Relaxed structures from a DFT study of Mn substituting for Si at the coincidence interface of Si-terminated CoSi2(111) with N-terminated wurtzite AlN(000-1)

They can include metastable forms and reference structures, such as a clean host or a free molecule. Learned potentials proposed many of the starting structures, and made any amorphous part.

A periodic cell (Al52Co36MnN52Si71, net moment 6.1 μB), relaxed in r2SCAN with the first 53 atoms held:
212
Lattice="11.2757 0 0 -5.6379 9.765 0 -1.1469 0.1713 22.6088" pbc="T T T"
Co 1.336 0.037 0.411
Co 5.09 0.062 0.425
Co 3.143 3.246 0.444
Co -0.554 3.274 0.433
Co -2.417 6.636 0.377
Co 5.113 6.554 0.401
Co 3.284 9.759 0.373
Co 6.971 3.286 0.582
Si -0.534 5.492 1.172
Si 3.195 5.456 1.185
Si 1.358 8.713 1.197
Si 5.07 2.213 1.343
Si 8.859 2.172 1.307
Si 6.989 5.485 1.274
Si 5.119 8.709 1.316
Si -2.42 8.757 1.317
Si 1.305 2.182 1.351
N 0.176 6.709 19.482
N 4.488 2.232 19.63
N 7.559 2.936 19.614
N -0.649 3.712 19.625
N 2.351 4.533 19.625
N 5.415 5.24 19.62
N -2.798 5.924 19.609
N 3.19 7.514 19.621
N -2.012 8.928 19.637
N 0.988 9.7 19.614
N 9.715 0.719 19.677
N 1.488 1.466 19.693
N -5.023 8.213 19.681
Al 6.229 1.706 20.177
Al 4.09 4 20.186
Al 7.144 4.7 20.184
Al -1.04 5.482 20.207
Al 1.856 6.281 20.202
Al -0.272 8.388 20.196
Al 3.259 0.918 20.273
Al -1.973 2.517 20.271
Al 1.117 3.248 20.291
Al 4.889 6.96 20.266
Al -3.301 7.631 20.295
Al 2.716 9.279 20.291
Al 0.179 0.21 20.4
Si 0.177 4.501 22.486
Si -5.459 7.832 22.547
Si 2.111 7.807 22.468
Si -1.71 7.852 22.473
Si -1.66 1.294 22.553
Si 2.057 1.276 22.568
Si 5.848 1.311 22.583
Si 3.943 4.515 22.59
Si -3.594 4.557 22.588
Co 0.189 6.721 22.59
Si 8.86 0.039 2.748
Si -2.43 6.586 2.745
Si 1.339 6.568 2.719
Si 1.33 0.046 2.784
Si 5.083 0.061 2.775
Si -0.544 3.278 2.774
Si 3.195 3.268 2.802
Si 6.965 3.287 2.846
Si 5.092 6.572 2.754
Co -0.525 5.488 3.432
Co 3.194 5.479 3.438
Co 6.963 5.496 3.516
Co 1.332 8.729 3.473
Co 1.312 2.179 3.632
Co 5.077 2.195 3.631
Co 8.864 2.181 3.575
Co 5.08 8.748 3.585
Co -2.428 8.752 3.573
Si -2.414 4.396 4.207
Si 1.33 4.386 4.278
Si 5.071 4.407 4.293
Si 3.193 7.64 4.306
Si -4.314 7.671 4.312
Si -0.541 7.655 4.282
Si -0.561 1.127 4.439
Si 6.982 1.112 4.381
Si 3.191 1.131 4.455
Si -0.521 5.508 5.726
Si 3.175 5.478 5.727
Si 8.855 2.209 5.833
Si 6.941 5.546 5.756
Si 1.336 8.739 5.799
Si -2.424 8.776 5.848
Si 1.308 2.15 5.925
Si 5.083 2.198 5.891
Si 5.031 8.815 5.885
Co -2.449 4.462 6.468
Co 1.339 4.409 6.573
Co 5.077 4.462 6.624
Co 3.138 7.606 6.6
Co -0.523 7.652 6.584
Co -4.325 7.763 6.627
Co 7.051 1.127 6.804
Co 3.181 1.104 6.877
Co -0.631 1.137 6.955
Si -0.569 3.404 7.139
Si 6.973 3.363 7.126
Si -2.439 6.604 7.103
Si 5.054 6.646 7.079
Si 3.194 3.327 7.246
Si -0.517 9.796 7.28
Si 1.274 6.529 7.422
Si 3.166 9.596 7.597
Si 1.299 0.082 7.686
Si -2.442 4.103 8.742
Si 5.146 3.793 8.854
Si 1.369 4.287 8.851
Si 3.234 7.162 8.867
Si -0.753 7.347 8.859
Si -4.5 7.665 8.891
Si 6.902 0.541 9.03
Co 5.287 6.001 9.142
Si -0.799 0.727 9.218
Co 3.352 2.483 9.337
Co 7.109 2.743 9.255
Co -0.553 3.04 9.301
Co -2.72 6.248 9.299
Co -1.028 9.606 9.449
Co 1.249 6.413 9.849
Co 2.883 9.072 10.12
Si -0.809 5.239 10.243
Si 8.925 2.117 10.343
Si 6.978 4.824 10.254
Co -4.78 9.547 10.27
Si 5.434 1.818 10.377
Si 1.242 2.453 10.437
Mn 3.41 4.844 10.403
Si 4.928 7.772 10.481
Si -2.848 8.139 10.47
Si 0.543 8.471 10.506
Si 2.953 0.751 10.64
N 6.052 1.728 12.143
N 9.173 2.357 12.123
N 7.083 4.755 12.086
N -1.042 5.351 12.072
N 1.962 6.129 12.132
N 1.09 3.042 12.174
N 4.978 7.101 12.182
N -3.097 7.745 12.236
N -0.079 8.448 12.223
N 2.776 9.216 12.23
N 0.243 0.171 12.28
N 4.035 4.038 12.302
N 3.215 0.917 12.408
Al -0.687 3.571 12.649
Al -2.787 5.93 12.649
Al 9.759 0.608 12.734
Al 7.442 2.958 12.666
Al 5.34 5.28 12.72
Al 0.277 6.633 12.699
Al 3.168 7.467 12.726
Al 2.305 4.423 12.812
Al -4.914 8.248 12.804
Al 1.11 9.79 12.803
Al 1.47 1.358 12.938
Al 4.414 2.305 12.868
Al -1.819 8.968 12.874
N 7.529 2.954 14.587
N -0.685 3.656 14.571
N 5.398 5.243 14.639
N -2.83 5.933 14.572
N 0.185 6.689 14.616
N 3.222 7.455 14.649
N 9.746 0.688 14.654
N 4.502 2.225 14.74
N 2.309 4.436 14.698
N -4.97 8.198 14.693
N -1.936 8.953 14.728
N 1.058 9.751 14.682
N 1.489 1.435 14.785
Al -1.998 2.434 15.207
Al 4.078 3.995 15.248
Al 7.127 4.713 15.207
Al -1.109 5.416 15.177
Al 1.924 6.207 15.222
Al 4.964 6.979 15.249
Al -0.209 8.449 15.25
Al 2.801 9.217 15.236
Al 0.183 0.176 15.298
Al 3.231 0.942 15.317
Al 6.244 1.725 15.27
Al 1.029 3.188 15.288
Al -3.249 7.678 15.255
N -1.982 2.451 17.12
N 7.132 4.704 17.117
N -1.113 5.429 17.073
N 1.93 6.225 17.108
N -0.247 8.461 17.124
N 2.785 9.232 17.139
N 0.18 0.192 17.192
N 3.217 0.941 17.2
N 6.25 1.712 17.161
N 1.052 3.204 17.175
N 4.087 3.984 17.154
N 4.955 6.98 17.151
N -3.28 7.687 17.15
Al 0.184 6.698 17.633
Al 4.505 2.22 17.733
Al 7.567 2.951 17.718
Al -0.68 3.699 17.728
Al 2.345 4.486 17.725
Al 5.4 5.231 17.719
Al -2.825 5.941 17.712
Al 3.214 7.485 17.721
Al -1.986 8.941 17.738
Al 1.043 9.708 17.719
Al 9.724 0.703 17.766
Al 1.477 1.448 17.784
Al -5.013 8.211 17.773

A slab (Al52Co36MnN52Si71, net moment 10.6 μB), relaxed in r2SCAN with the first 53 atoms held:
212
Lattice="11.2757 0 0 -5.6379 9.765 0 0 0 33.66" pbc="T T F"
N 0.176 6.709 13.651
N 9.715 0.719 13.846
N 4.488 2.232 13.799
N 7.559 2.936 13.782
N -0.649 3.712 13.794
N 2.351 4.533 13.793
N 5.415 5.24 13.789
N -2.798 5.924 13.778
N 3.19 7.514 13.79
N 6.253 8.213 13.85
N -2.012 8.928 13.806
N 0.988 9.7 13.783
N 1.488 1.466 13.862
Al 6.229 1.706 14.346
Al 3.259 0.918 14.441
Al 9.303 2.517 14.44
Al 4.09 4 14.354
Al 7.144 4.7 14.353
Al -1.04 5.482 14.376
Al 1.856 6.281 14.371
Al 4.889 6.96 14.434
Al -0.272 8.388 14.364
Al 1.117 3.248 14.46
Al -3.301 7.631 14.463
Al 2.716 9.279 14.459
Al 0.179 0.21 14.569
Si 2.111 7.807 16.637
Si -1.71 7.852 16.642
Si 2.057 1.276 16.737
Si 9.616 1.294 16.721
Si 0.177 4.501 16.654
Si 5.817 7.832 16.716
Si 5.848 1.311 16.752
Si 3.943 4.515 16.758
Si 7.682 4.557 16.756
Co 0.189 6.721 16.759
Co 0.189 0.208 17.189
Co 3.943 0.233 17.203
Co 7.775 0.165 17.151
Co -1.701 3.445 17.211
Co 1.996 3.418 17.222
Co 3.966 6.725 17.178
Co -3.564 6.808 17.154
Co 5.824 3.458 17.36
Si -1.681 5.663 17.95
Si 2.048 5.628 17.963
Si 0.211 8.884 17.974
Si 7.712 2.344 18.084
Si 0.158 2.354 18.128
Si 3.924 2.384 18.12
Si 5.842 5.656 18.052
Si -3.567 8.929 18.094
Si 3.972 8.88 18.094
Mn 5.828 3.46 5.201
N 6.225 1.815 6.395
N 4.181 3.936 6.392
N 7.04 4.64 6.395
N -1.134 5.458 6.538
N 4.934 6.974 6.537
N -0.256 8.488 6.54
N 0.176 0.204 6.623
N 3.214 0.947 6.558
N 9.298 2.471 6.56
N 1.078 3.211 6.6
N 1.921 6.211 6.594
N -3.305 7.687 6.6
N 2.759 9.256 6.601
Al 6.61 0.039 6.854
Al -0.717 3.72 6.918
Al 2.465 4.436 6.883
Al -2.889 5.864 6.851
Al 0.123 6.734 6.905
Al -1.975 8.995 6.921
Al 9.71 0.779 6.973
Al 1.539 1.43 6.976
Al 4.471 2.166 7.012
Al 7.613 2.943 7.016
Al 5.369 5.283 7.007
Al 3.261 7.48 6.952
Al 6.197 8.173 6.965
N 2.375 4.458 8.84
N -2.89 5.956 8.838
N 1.052 9.764 8.841
N 9.731 0.688 8.91
N 1.462 1.463 8.914
N 4.514 2.212 8.936
N 7.555 2.966 8.937
N -0.653 3.708 8.888
N 5.379 5.219 8.932
N 0.196 6.716 8.869
N 3.193 7.492 8.892
N 6.26 8.239 8.907
N -2.007 8.947 8.891
Al -1.13 5.462 9.327
Al -0.249 8.483 9.333
Al 3.206 0.94 9.398
Al 6.251 1.722 9.434
Al 9.31 2.462 9.39
Al 1.062 3.22 9.42
Al 4.094 3.963 9.437
Al 7.112 4.715 9.43
Al 1.919 6.214 9.383
Al 4.942 6.986 9.396
Al -3.293 7.702 9.415
Al 2.763 9.239 9.418
Al 0.181 0.208 9.458
N 9.307 2.458 11.34
N 1.073 3.216 11.35
N -1.124 5.453 11.272
N 1.929 6.222 11.298
N 4.943 6.991 11.343
N -3.301 7.7 11.347
N -0.264 8.48 11.28
N 2.769 9.244 11.345
N 0.182 0.21 11.383
N 3.203 0.946 11.352
N 6.242 1.709 11.36
N 4.081 3.976 11.361
N 7.125 4.713 11.355
Al -0.67 3.719 11.849
Al 0.174 6.718 11.758
Al 9.721 0.714 11.906
Al 1.483 1.461 11.914
Al 4.498 2.21 11.866
Al 7.567 2.951 11.855
Al 2.348 4.49 11.876
Al 5.392 5.237 11.861
Al -2.832 5.954 11.858
Al 3.205 7.491 11.857
Al 6.252 8.221 11.909
Al -1.996 8.952 11.855
Al 1.024 9.711 11.862
Si 7.718 0.202 19.546
Si -3.569 6.734 19.539
Si 0.19 6.718 19.489
Si 3.954 6.72 19.545
Si 0.188 0.208 19.58
Si 3.944 0.217 19.564
Si -1.696 3.456 19.566
Si 2.054 3.456 19.579
Si 5.826 3.465 19.631
Co -1.669 5.647 20.231
Co 2.05 5.648 20.24
Co 0.192 8.864 20.229
Co 7.715 2.363 20.344
Co 5.834 5.652 20.323
Co -3.568 8.893 20.342
Co 3.948 8.885 20.34
Co 0.181 2.374 20.366
Co 3.935 2.375 20.365
Si 2.064 1.292 21.117
Si 5.829 1.268 21.072
Si 9.586 1.287 21.114
Si 0.187 4.556 21.086
Si 3.939 4.568 21.075
Si 7.724 4.56 21.07
Si -1.682 7.801 21.074
Si 2.064 7.799 21.077
Si 5.831 7.803 21.104
Si 7.715 2.38 22.643
Si -1.682 5.64 22.572
Si 2.07 5.639 22.579
Si 5.834 5.638 22.623
Si -3.565 8.888 22.646
Si 0.195 8.882 22.557
Si 3.956 8.886 22.645
Si 0.193 2.382 22.669
Si 3.949 2.381 22.656
Co 2.081 1.288 23.421
Co 5.832 1.28 23.366
Co 9.581 1.286 23.418
Co 0.193 4.573 23.384
Co 3.945 4.561 23.378
Co 7.722 4.558 23.372
Co -1.676 7.8 23.363
Co 2.066 7.801 23.366
Co 5.834 7.801 23.407
Si -1.679 3.472 24.145
Si 2.067 3.475 24.147
Si 5.834 3.459 24.133
Si 0.193 0.207 24.162
Si 3.966 0.195 24.152
Si 7.698 0.194 24.151
Si -3.547 6.723 24.153
Si 0.195 6.731 24.15
Si 3.939 6.725 24.153
Si 2.119 1.267 25.717
Si 5.833 1.3 25.658
Si 9.55 1.267 25.716
Si 0.196 4.601 25.69
Si 3.95 4.553 25.683
Si 7.719 4.552 25.678
Si -1.686 7.799 25.654
Si 2.08 7.798 25.656
Si 5.835 7.806 25.706
Co 0.197 0.222 26.442
Co 4.012 0.175 26.432
Co 7.657 0.175 26.431
Co -1.671 3.457 26.427
Co 2.064 3.458 26.429
Co 5.835 3.471 26.424
Co -3.56 6.717 26.448
Co 3.955 6.718 26.447
Co 0.196 6.782 26.432
Si 3.941 2.393 27.049
Si 7.728 2.393 27.05
Si 0.196 2.385 27.063
Si -1.682 5.607 27.064
Si 2.074 5.608 27.063
Si 5.837 5.631 27.096
Si -3.578 8.899 27.068
Si 3.972 8.899 27.067

A slab (Al52Co36MnN52Si71, net moment 10.9 μB), relaxed in r2SCAN with the first 53 atoms held:
212
Lattice="11.2757 0 0 -5.6379 9.765 0 0 0 33.66" pbc="T T F"
N 0.176 6.709 13.651
N 9.715 0.719 13.846
N 4.488 2.232 13.799
N 7.559 2.936 13.782
N -0.649 3.712 13.794
N 2.351 4.533 13.793
N 5.415 5.24 13.789
N -2.798 5.924 13.778
N 3.19 7.514 13.79
N 6.253 8.213 13.85
N -2.012 8.928 13.806
N 0.988 9.7 13.783
N 1.488 1.466 13.862
Al 6.229 1.706 14.346
Al 3.259 0.918 14.441
Al 9.303 2.517 14.44
Al 4.09 4 14.354
Al 7.144 4.7 14.353
Al -1.04 5.482 14.376
Al 1.856 6.281 14.371
Al 4.889 6.96 14.434
Al -0.272 8.388 14.364
Al 1.117 3.248 14.46
Al -3.301 7.631 14.463
Al 2.716 9.279 14.459
Al 0.179 0.21 14.569
Si 2.111 7.807 16.637
Si -1.71 7.852 16.642
Si 2.057 1.276 16.737
Si 9.616 1.294 16.721
Si 0.177 4.501 16.654
Si 5.817 7.832 16.716
Si 5.848 1.311 16.752
Si 3.943 4.515 16.758
Si 7.682 4.557 16.756
Co 0.189 6.721 16.759
Co 0.189 0.208 17.189
Co 3.943 0.233 17.203
Co 7.775 0.165 17.151
Co -1.701 3.445 17.211
Co 1.996 3.418 17.222
Co 3.966 6.725 17.178
Co -3.564 6.808 17.154
Co 5.824 3.458 17.36
Si -1.681 5.663 17.95
Si 2.048 5.628 17.963
Si 0.211 8.884 17.974
Si 7.712 2.344 18.084
Si 0.158 2.354 18.128
Si 3.924 2.384 18.12
Si 5.842 5.656 18.052
Si -3.567 8.929 18.094
Si 3.972 8.88 18.094
Mn 3.655 5.714 5.171
N 4.055 4.055 6.39
N 2.005 6.179 6.387
N 4.872 6.892 6.385
N 3.213 0.971 6.469
N -1.094 5.461 6.51
N 2.766 9.228 6.524
N 0.162 0.169 6.591
N 6.221 1.735 6.611
N 9.278 2.455 6.617
N 1.042 3.183 6.644
N 7.127 4.722 6.572
N -3.305 7.71 6.586
N -0.245 8.455 6.594
Al 4.426 2.269 6.847
Al 0.239 6.641 6.843
Al 1.528 1.404 6.938
Al -0.705 3.76 6.941
Al -2.813 5.908 6.903
Al 6.164 8.124 6.885
Al -2.008 9.039 6.92
Al 9.669 0.662 6.951
Al 7.534 3.023 6.974
Al 2.347 4.457 7.038
Al 5.44 5.194 7.009
Al 3.188 7.534 6.989
Al 1.096 9.722 6.95
N 0.22 6.735 8.839
N 6.236 8.21 8.845
N 9.736 0.715 8.899
N 1.469 1.448 8.89
N 4.516 2.244 8.855
N 7.564 2.942 8.918
N -0.678 3.691 8.889
N 2.342 4.454 8.929
N 5.374 5.224 8.933
N -2.852 5.99 8.884
N 3.222 7.476 8.912
N -1.997 8.96 8.865
N 1.019 9.742 8.891
Al -1.107 5.478 9.321
Al 0.18 0.197 9.426
Al 3.224 0.965 9.364
Al 6.229 1.722 9.42
Al 9.3 2.452 9.436
Al 1.044 3.191 9.438
Al 4.088 3.969 9.439
Al 7.131 4.725 9.378
Al 1.928 6.229 9.408
Al 4.942 6.972 9.435
Al -3.3 7.718 9.404
Al -0.263 8.467 9.383
Al 2.772 9.236 9.385
N 3.209 0.954 11.329
N 7.131 4.711 11.331
N -1.109 5.451 11.27
N 1.928 6.23 11.315
N -3.306 7.715 11.338
N -0.274 8.474 11.301
N 2.772 9.247 11.331
N 0.182 0.202 11.363
N 6.233 1.714 11.35
N 9.302 2.458 11.358
N 1.063 3.203 11.359
N 4.084 3.973 11.363
N 4.951 6.988 11.36
Al -2.829 5.956 11.838
Al 0.176 6.715 11.775
Al 9.723 0.708 11.905
Al 1.483 1.452 11.91
Al 4.497 2.212 11.874
Al 7.558 2.956 11.856
Al -0.672 3.718 11.861
Al 2.345 4.487 11.869
Al 5.402 5.23 11.86
Al 3.206 7.497 11.859
Al 6.253 8.223 11.919
Al -2.003 8.96 11.862
Al 1.026 9.714 11.853
Si 7.718 0.202 19.546
Si -3.569 6.734 19.539
Si 0.19 6.718 19.49
Si 3.954 6.72 19.545
Si 0.188 0.208 19.58
Si 3.943 0.217 19.564
Si -1.696 3.456 19.566
Si 2.053 3.456 19.579
Si 5.826 3.465 19.631
Co -1.669 5.648 20.23
Co 2.049 5.648 20.24
Co 0.192 8.864 20.229
Co 7.715 2.364 20.344
Co 5.833 5.652 20.323
Co -3.568 8.893 20.342
Co 3.948 8.885 20.34
Co 0.181 2.374 20.366
Co 3.935 2.376 20.365
Si 2.064 1.292 21.117
Si 5.828 1.269 21.073
Si 9.586 1.287 21.114
Si 0.187 4.556 21.086
Si 3.939 4.568 21.075
Si 7.724 4.56 21.07
Si -1.682 7.801 21.074
Si 2.064 7.8 21.077
Si 5.831 7.803 21.104
Si 7.714 2.381 22.643
Si -1.682 5.641 22.572
Si 2.07 5.639 22.578
Si 5.833 5.639 22.623
Si -3.565 8.889 22.646
Si 0.195 8.882 22.557
Si 3.956 8.886 22.645
Si 0.193 2.382 22.669
Si 3.949 2.382 22.656
Co 2.081 1.288 23.421
Co 5.832 1.28 23.366
Co 9.58 1.287 23.418
Co 0.193 4.574 23.384
Co 3.945 4.562 23.378
Co 7.722 4.559 23.372
Co -1.677 7.801 23.363
Co 2.066 7.802 23.366
Co 5.834 7.801 23.407
Si -1.68 3.473 24.145
Si 2.067 3.476 24.147
Si 5.834 3.46 24.133
Si 0.193 0.208 24.162
Si 3.966 0.195 24.152
Si 7.697 0.195 24.151
Si -3.548 6.724 24.153
Si 0.195 6.732 24.15
Si 3.939 6.726 24.153
Si 2.118 1.268 25.717
Si 5.833 1.301 25.658
Si 9.55 1.268 25.716
Si 0.196 4.601 25.69
Si 3.949 4.554 25.683
Si 7.718 4.553 25.678
Si -1.687 7.8 25.654
Si 2.079 7.799 25.656
Si 5.835 7.807 25.706
Co 0.196 0.223 26.442
Co 4.012 0.176 26.432
Co 7.656 0.176 26.431
Co -1.672 3.458 26.427
Co 2.064 3.458 26.429
Co 5.835 3.472 26.424
Co -3.56 6.718 26.448
Co 3.955 6.719 26.447
Co 0.196 6.783 26.433
Si 3.941 2.394 27.049
Si 7.728 2.394 27.05
Si 0.196 2.386 27.063
Si -1.682 5.607 27.064
Si 2.073 5.609 27.063
Si 5.836 5.632 27.096
Si -3.578 8.9 27.068
Si 3.971 8.899 27.067

A slab (Al52Co36MnN52Si71, net moment 10.7 μB), relaxed in r2SCAN with the first 53 atoms held:
212
Lattice="11.2757 0 0 -5.6379 9.765 0 0 0 33.66" pbc="T T F"
N 0.176 6.709 13.651
N 9.715 0.719 13.846
N 4.488 2.232 13.799
N 7.559 2.936 13.782
N -0.649 3.712 13.794
N 2.351 4.533 13.793
N 5.415 5.24 13.789
N -2.798 5.924 13.778
N 3.19 7.514 13.79
N 6.253 8.213 13.85
N -2.012 8.928 13.806
N 0.988 9.7 13.783
N 1.488 1.466 13.862
Al 6.229 1.706 14.346
Al 3.259 0.918 14.441
Al 9.303 2.517 14.44
Al 4.09 4 14.354
Al 7.144 4.7 14.353
Al -1.04 5.482 14.376
Al 1.856 6.281 14.371
Al 4.889 6.96 14.434
Al -0.272 8.388 14.364
Al 1.117 3.248 14.46
Al -3.301 7.631 14.463
Al 2.716 9.279 14.459
Al 0.179 0.21 14.569
Si 2.111 7.807 16.637
Si -1.71 7.852 16.642
Si 2.057 1.276 16.737
Si 9.616 1.294 16.721
Si 0.177 4.501 16.654
Si 5.817 7.832 16.716
Si 5.848 1.311 16.752
Si 3.943 4.515 16.758
Si 7.682 4.557 16.756
Co 0.189 6.721 16.759
Co 0.189 0.208 17.189
Co 3.943 0.233 17.203
Co 7.775 0.165 17.151
Co -1.701 3.445 17.211
Co 1.996 3.418 17.222
Co 3.966 6.725 17.178
Co -3.564 6.808 17.154
Co 5.824 3.458 17.36
Si -1.681 5.663 17.95
Si 2.048 5.628 17.963
Si 0.211 8.884 17.974
Si 7.712 2.344 18.084
Si 0.158 2.354 18.128
Si 3.924 2.384 18.12
Si 5.842 5.656 18.052
Si -3.567 8.929 18.094
Si 3.972 8.88 18.094
Mn 1.477 7.988 5.186
N 1.893 6.328 6.386
N -0.156 8.452 6.389
N 2.705 9.164 6.383
N 3.226 0.963 6.489
N 9.265 2.44 6.536
N 4.966 6.981 6.535
N 0.162 0.211 6.592
N 6.232 1.732 6.617
N 1.045 3.23 6.587
N 4.062 3.998 6.609
N 7.119 4.721 6.632
N -1.116 5.452 6.573
N -3.255 7.735 6.6
Al -1.892 9.022 6.838
Al 9.627 0.683 6.858
Al 1.544 1.444 6.934
Al 4.492 2.184 6.933
Al -0.754 3.712 6.917
Al 2.305 4.589 6.879
Al 6.673 0.009 7.019
Al 7.561 2.926 6.955
Al 5.373 5.29 6.97
Al -2.79 5.954 6.963
Al 0.133 6.684 7.001
Al 3.286 7.47 6.994
Al 6.229 8.185 6.96
N 9.716 0.674 8.847
N 2.343 4.485 8.837
N -1.973 8.955 8.837
N 1.465 1.462 8.877
N 4.495 2.232 8.908
N 7.558 2.978 8.918
N -0.666 3.684 8.886
N 5.385 5.209 8.915
N -2.883 5.975 8.901
N 0.188 6.726 8.921
N 3.219 7.482 8.914
N 6.275 8.246 8.9
N 1.048 9.731 8.928
Al -1.122 5.445 9.347
Al 0.17 0.218 9.425
Al 3.209 0.945 9.365
Al 6.238 1.73 9.398
Al 9.302 2.438 9.373
Al 1.057 3.212 9.408
Al 4.07 3.972 9.42
Al 7.117 4.715 9.44
Al 1.924 6.235 9.405
Al 4.962 6.986 9.396
Al -3.278 7.734 9.419
Al -0.258 8.476 9.408
Al 2.781 9.225 9.431
N 3.203 0.947 11.332
N 6.236 1.716 11.345
N 9.301 2.448 11.33
N 1.072 3.213 11.342
N -1.122 5.442 11.285
N 1.93 6.225 11.313
N 4.956 6.987 11.343
N -3.294 7.714 11.347
N -0.275 8.479 11.319
N 0.178 0.215 11.363
N 4.075 3.981 11.351
N 7.123 4.713 11.359
N 2.779 9.242 11.354
Al -0.673 3.707 11.848
Al 0.173 6.711 11.767
Al 9.724 0.713 11.91
Al 1.483 1.459 11.906
Al 4.496 2.214 11.857
Al 7.563 2.948 11.852
Al 2.344 4.489 11.876
Al 5.391 5.234 11.864
Al -2.831 5.958 11.854
Al 3.214 7.489 11.859
Al 6.254 8.227 11.904
Al -2.001 8.962 11.874
Al 1.027 9.72 11.855
Si 7.718 0.202 19.546
Si -3.569 6.734 19.539
Si 0.19 6.718 19.489
Si 3.954 6.72 19.545
Si 0.188 0.208 19.58
Si 3.944 0.217 19.564
Si -1.696 3.456 19.566
Si 2.053 3.456 19.579
Si 5.826 3.465 19.631
Co -1.669 5.648 20.23
Co 2.049 5.648 20.24
Co 0.192 8.864 20.229
Co 7.715 2.364 20.344
Co 5.833 5.652 20.323
Co -3.568 8.893 20.342
Co 3.948 8.885 20.34
Co 0.181 2.374 20.366
Co 3.935 2.376 20.365
Si 2.064 1.292 21.117
Si 5.828 1.269 21.072
Si 9.586 1.287 21.114
Si 0.187 4.556 21.086
Si 3.939 4.568 21.075
Si 7.724 4.56 21.07
Si -1.682 7.801 21.074
Si 2.064 7.8 21.077
Si 5.831 7.803 21.104
Si 7.714 2.381 22.643
Si -1.682 5.641 22.572
Si 2.07 5.639 22.578
Si 5.833 5.639 22.623
Si -3.565 8.889 22.646
Si 0.195 8.882 22.557
Si 3.956 8.886 22.645
Si 0.193 2.382 22.669
Si 3.949 2.382 22.656
Co 2.081 1.288 23.421
Co 5.832 1.28 23.366
Co 9.58 1.287 23.418
Co 0.193 4.574 23.384
Co 3.945 4.562 23.378
Co 7.722 4.559 23.372
Co -1.677 7.801 23.363
Co 2.066 7.802 23.366
Co 5.834 7.801 23.407
Si -1.68 3.473 24.145
Si 2.067 3.476 24.147
Si 5.834 3.46 24.133
Si 0.193 0.208 24.162
Si 3.966 0.195 24.152
Si 7.697 0.195 24.151
Si -3.548 6.724 24.153
Si 0.195 6.732 24.15
Si 3.939 6.726 24.153
Si 2.118 1.268 25.717
Si 5.833 1.301 25.658
Si 9.55 1.268 25.716
Si 0.196 4.601 25.69
Si 3.949 4.554 25.683
Si 7.718 4.553 25.678
Si -1.687 7.8 25.654
Si 2.079 7.799 25.656
Si 5.835 7.807 25.706
Co 0.196 0.223 26.442
Co 4.012 0.176 26.431
Co 7.656 0.176 26.431
Co -1.672 3.458 26.427
Co 2.064 3.458 26.428
Co 5.835 3.472 26.424
Co -3.56 6.718 26.448
Co 3.955 6.719 26.447
Co 0.196 6.783 26.432
Si 3.941 2.393 27.049
Si 7.728 2.394 27.05
Si 0.196 2.386 27.063
Si -1.682 5.607 27.064
Si 2.073 5.609 27.063
Si 5.836 5.632 27.096
Si -3.578 8.9 27.068
Si 3.971 8.899 27.067
